[MACE-MPA-0 (machine-learned potential)] tetragonal barium tantalum tin oxide (Ba₂TaSnO₆) in P4/mmm: elastic stiffness c44 = 66.91 GPa, Poisson's ratio from the Hill-averaged bulk and shear moduli = 0.210
[DFT-PBE] rhombohedral Cs₄PBr in R3̄m: elastic stiffness c44 = 3.86 GPa
[MACE-MPA-0 (machine-learned potential)] rhombohedral lithium tantalum niobium oxide (Li₂TaNbO₆) in R3̄: elastic stiffness c44 = 105.3 GPa, Poisson's ratio from the Hill-averaged bulk and shear moduli = 0.224, polycrystalline longitudinal elastic wave velocity v_l = 6.816 km s⁻¹, polycrystalline shear wave velocity = 4.063 km s⁻¹, Debye temperature Θ_D from the average sound velocity = 601.6 K
[PET-MAD-S 1.6+D3(BJ) (machine-learned potential)] rhombohedral Al₂CS in R3m: elastic stiffness c44 = 49.66 GPa
[MACE-MPA-0 (machine-learned potential)] Cs2Pb2Sn2O7 in P-3: elastic stiffness c44 = 6.89 GPa, Poisson's ratio from the Hill-averaged bulk and shear moduli = 0.299, polycrystalline longitudinal elastic wave velocity v_l = 2.727 km s⁻¹, polycrystalline shear wave velocity = 1.461 km s⁻¹, Debye temperature Θ_D from the average sound velocity = 167.6 K
[EAM (force field)] CoPtNi in P4/nmm: elastic stiffness c44 = 93.17 GPa, Poisson's ratio from the Hill-averaged bulk and shear moduli = 0.366, polycrystalline longitudinal elastic wave velocity v_l = 4.309 km s⁻¹, polycrystalline shear wave velocity = 1.979 km s⁻¹, Debye temperature Θ_D from the average sound velocity = 289.8 K
[PET-OMat-S+D3(BJ) (machine-learned potential)] trigonal AlInSbAs in P3m1: elastic stiffness c44 = 20.30 GPa, Poisson's ratio from the Hill-averaged bulk and shear moduli = 0.296, polycrystalline longitudinal elastic wave velocity v_l = 4.217 km s⁻¹, polycrystalline shear wave velocity = 2.272 km s⁻¹, Debye temperature Θ_D from the average sound velocity = 246.4 K
[DFT-PBEsol] SrCaAsBr in P4/mmm (remark: doubtful): elastic stiffness c44 = 15.13 GPa, Poisson's ratio from the Hill-averaged bulk and shear moduli = 0.259, polycrystalline longitudinal elastic wave velocity v_l = 4.175 km s⁻¹, polycrystalline shear wave velocity = 2.382 km s⁻¹, Debye temperature Θ_D from the average sound velocity = 258.2 K
[PET-OMAD-S (machine-learned potential)] trigonal yttrium scandium indium nitride (YScInN₃) in P3m1: elastic stiffness c44 = 80.12 GPa
[SevenNet-l3i5 (machine-learned potential)] hexagonal hafnium titanium aluminum nitride (Hf₂Ti₂AlN₃) in P6₃/mmc: elastic stiffness c44 = 85.29 GPa, Poisson's ratio from the Hill-averaged bulk and shear moduli = 0.293
[MACE-MPA-0 (machine-learned potential)] trigonal PbAs₂O₆ in P3̄1m: elastic stiffness c44 = 39.18 GPa, Poisson's ratio from the Hill-averaged bulk and shear moduli = 0.284, polycrystalline longitudinal elastic wave velocity v_l = 5.268 km s⁻¹, polycrystalline shear wave velocity = 2.894 km s⁻¹, Debye temperature Θ_D from the average sound velocity = 405.1 K
[DFT-PBE] Cs2KScH6 in Fm-3m: elastic stiffness c44 = 12.05 GPa
[PET-OMat-S (machine-learned potential)] Zr5AuSn3 in P63/mcm: elastic stiffness c44 = 50.88 GPa, max. Γ phonon freq. (computed cell) = 222.2 cm⁻¹, Poisson's ratio from the Hill-averaged bulk and shear moduli = 0.271, polycrystalline longitudinal elastic wave velocity v_l = 4.672 km s⁻¹, polycrystalline shear wave velocity = 2.619 km s⁻¹, Debye temperature Θ_D from the average sound velocity = 309.6 K
[DFT-PBEsol] rhombohedral Cd₂AsCl in R3m (remark: doubtful): elastic stiffness c44 = 5.49 GPa, Poisson's ratio from the Hill-averaged bulk and shear moduli = 0.370, polycrystalline longitudinal elastic wave velocity v_l = 3.056 km s⁻¹, polycrystalline shear wave velocity = 1.387 km s⁻¹, Debye temperature Θ_D from the average sound velocity = 151.9 K
[Stillinger-Weber (force field)] rhombohedral Hg₂Cd₂SeTe₃ in R3m: elastic stiffness c44 = 16.33 GPa, Poisson's ratio from the Hill-averaged bulk and shear moduli = 0.321, polycrystalline longitudinal elastic wave velocity v_l = 3.138 km s⁻¹, polycrystalline shear wave velocity = 1.612 km s⁻¹, Debye temperature Θ_D from the average sound velocity = 168.8 K
[PET-OMAD-S (machine-learned potential)] trigonal Sn₃Ge₉Si₄ in P3m1: elastic stiffness c44 = 28.24 GPa
[PET-MAD-S 1.6 (machine-learned potential)] WC-type zirconium monosulfide: elastic stiffness c44 = 130.2 GPa
[DFT-PBEsol] trigonal indium gallium antimonide (InGaSb₂) in P3m1 (remark: doubtful): elastic stiffness c44 = 19.98 GPa, Poisson's ratio from the Hill-averaged bulk and shear moduli = 0.286, empirical-model Hv = 3.494 GPa, polycrystalline longitudinal elastic wave velocity v_l = 3.700 km s⁻¹, polycrystalline shear wave velocity = 2.024 km s⁻¹, Debye temperature Θ_D from the average sound velocity = 212.8 K
[MACE-MPA-0 (machine-learned potential)] tetragonal thallium indium ditelluride in I4/mcm: elastic stiffness c44 = 10.10 GPa, Poisson's ratio from the Hill-averaged bulk and shear moduli = 0.294, polycrystalline longitudinal elastic wave velocity v_l = 2.247 km s⁻¹, polycrystalline shear wave velocity = 1.214 km s⁻¹, Debye temperature Θ_D from the average sound velocity = 123.3 K [measured: Debye temperature 148 K (TlSe type)]
[DFT (LDA)] rhombohedral germanium diiodide in R3̄m: elastic stiffness c44 = 6.00 GPa, Poisson's ratio from the Hill-averaged bulk and shear moduli = 0.282
[PET-MAD-S 1.6 (machine-learned potential)] LaB2C2 in P4/mbm: elastic stiffness c44 = 68.54 GPa, Poisson's ratio from the Hill-averaged bulk and shear moduli = 0.217, polycrystalline longitudinal elastic wave velocity v_l = 7.053 km s⁻¹, polycrystalline shear wave velocity = 4.240 km s⁻¹, Debye temperature Θ_D from the average sound velocity = 616.5 K
[MACE-MPA-0 (machine-learned potential)] rhombohedral magnesium indium aluminum oxide (MgInAlO₄) in R3m: elastic stiffness c44 = 72.91 GPa, Poisson's ratio from the Hill-averaged bulk and shear moduli = 0.311, polycrystalline longitudinal elastic wave velocity v_l = 7.163 km s⁻¹, polycrystalline shear wave velocity = 3.752 km s⁻¹, Debye temperature Θ_D from the average sound velocity = 553.0 K
[MACE-MPA-0 (machine-learned potential)] tetragonal intermetallic TaCo₂Ag in P4/mmm: elastic stiffness c44 = 119.8 GPa
[r2SCAN+D4] trigonal cadmium zinc oxide (CdZnO₂) in P3m1: elastic stiffness c44 = 16.64 GPa, Poisson's ratio from the Hill-averaged bulk and shear moduli = 0.409, polycrystalline longitudinal elastic wave velocity v_l = 4.939 km s⁻¹, polycrystalline shear wave velocity = 1.936 km s⁻¹, Debye temperature Θ_D from the average sound velocity = 272.5 K